ZnCuO2 (P4/mmm) by r²SCAN => volume per atom 9 Å³ per atom
Ta2NbN3 (P-6, No. 174), ε_biax = -2.25% in the (10-10) plane by SevenNet-l3i5 (machine-learned potential) => energy relative to the unstrained structure 15.97 meV atom⁻¹, average in-plane stress (tensile positive) -9.619 GPa